Compound	Case	Functional	Remark	Result
amorphous InGaZnO4 with 6.9 OH per nm²	band of the antisymmetric Si-O stretch of O bonded to Ga and Si (mixed with the Ga-O stretch of O bonded to Ga and Si; one mode per cell) at the reacting site after the step O-H* + O-SiH2(NHtBu)* → (O)2SiH2* + tBuNH2 (earlier: SiH2(NHtBu)2 binds at O-H and loses NHtBu as tBuNH2), 1.2 nm² cell	DFT-PBEsol	not checked against measurements; one small patch, and a learned potential made the glass; the product may have lower forms; rough, from few k-points	infrared intensity (per cell, summed over both in-plane directions) 280 km/mol
β-Si3N4(0001) with 6.0 NH2 and 6.0 NH per nm²	band of the bend of NH bonded to two Si (the higher in wavenumber of 2 such; one mode per cell) at the reacting site before the step N-MoF5* + NH3 → N-MoF4(NH2)* + HF (earlier: MoF6 binds at N-H and loses F as HF; one surface proton had also moved), 1.5 nm² cell	rev-vdW-DF2	not checked against measurements	infrared intensity (per cell, field normal to the surface) 5.2 km/mol
hydroxylated m-HfO2(-111) with 2.3 terminal and 2.3 bridging OH groups per nm²	band of the Hf-O stretch of OH bonded to two Hf (mixed with the bend of OH bonded to two Hf; one mode per cell) at the reacting site after the step O-H* + O-Hf(OH)3* → (O)2Hf(OH)2* + H2O (earlier: HfCl4 binds at O-H and loses Cl as HCl, then H2O replaces the grafted group's Cl with OH, releasing HCl (three times)), cell area 1.3 nm²	DFT-PBEsol	not checked against measurements; the product may have lower forms	infrared intensity (per cell, field normal to the surface) 8.6 km/mol
bare Ge(100), with buckled dimers (p(2×2))	band of the wag of CH2 bonded to C and N (mixed with the umbrella of CH3 bonded to C; 4 modes per cell) at the reacting site after the step Hf(NEtMe)4 → Hf(NEtMe)3* + NEtMe*, 1.3 nm² cell	r²SCAN+rVV10	not checked against measurements; the product may have lower forms	infrared intensity (per cell, field normal to the surface) 5.6 km/mol